Calculated properties

Task: estimate the r2SCAN+rVV10 on rev-vdW-DF2 geometries result for an ordered monolayer of the alkyne C20H38 (R-C≡CH → RCC* + ½ H2, R = octadecyl) on pristine Ag(111) (remark: this kind of calculation missed its lab check).
Answer: surface coverage that minimizes the energy per molecule (out of 3.97, 4.63 and 5.56) 4.63 molecules/nm²

Q: What does optB88-vdW on rev-vdW-DF2 geometries give for an ordered monolayer of the thiol C12H10S (R-SH → RS* + H*, R = biphenyl-4-yl, H* on a surface anion) on pristine AlN(10-10) (remark: this kind of calculation missed its lab check)?
A: The surface coverage that minimizes the energy per molecule (out of 2.59, 3.24 and 4.32) is 3.24 molecules/nm².

Q: What does BEEF-vdW on rev-vdW-DF2 geometries give for an ordered monolayer of the alcohol C8H18O (R-OH → RO* + H*, R = octyl, H* on a surface anion) on bare rutile SnO2(110) (remark: this kind of calculation missed its lab check; sensitive to the slab's thickness; at one density or more, protons moved, so the layer isn't quite the equation's product)?
A: The surface coverage that minimizes the energy per molecule (out of 2.33, 3.11 and 4.66) is 2.33 molecules/nm².

Task: estimate the BEEF-vdW on rev-vdW-DF2 geometries result for an ordered monolayer of the sulfonic acid C8H18O3S (R-SO3H → RSO3* + ½ H2, R = octyl) on pristine Ta(110) (remark: this kind of calculation missed its lab check).
Answer: surface coverage that minimizes the energy per molecule (out of 3.72, 4.35 and 5.21) 3.72 molecules/nm²